According to r2SCAN linear response, mean field, FeF3 (R32) (transition: Néel) has a mean-field Néel temperature by linear response of 629 K.